DFT results

| Compound | System | Theory | Remark | TS energy shift, covered minus clean surface, gas-referenced [eV] |
|---|---|---|---|---|
| dissociation of adsorbed SiH(CH₃)₃ into adsorbed Si(CH₃)₃ and H on F-precovered Ru(0001) (11.8 F atoms per nm²) | surface cell area 1.02 nm² | RPBE//rev-vdW-DF2 | the barrier may be too high, as the path starts above the reactants' lowest state; the clean surface's value is doubtful | 1.60 |
| elementary step (CH₃)₂NNH₂(ad) → CH₃N(CH₂)NH₂(ad) + H(ad) on acac-modified Rh(111) (ligand density 1.9 nm⁻²) | 1.57 nm² cell, acac: acetylacetonate | RPBE//rev-vdW-DF2 | the barrier may be too high, as the path starts above the reactants' lowest state; the clean surface's cell may differ in width | 0.36 |
| the reaction Ir(acac)(CO)2* → Ir(CH3C(O)CC(CH3)O)(CO)2* + H* on Ir(211) precovered with 2.2 Si per nm² | 1.82 nm² cell, acac: acetylacetonate | rev-vdW-DF2 | this method missed its lab check on clean surfaces' barriers; it binds differently on the clean surface | 0.64 |
| elementary step (CH₃)₃CNH₂(ad) → CH₃C(CH₂)(CH₃)NH₂(ad) + H(ad) on acac-modified Mo(110) (ligand density 2.3 nm⁻²) | 1.75 nm² cell, acac: acetylacetonate | RPBE//rev-vdW-DF2 | the layer has a lower arrangement that the search missed; the clean surface's cell may differ in width | 1.26 |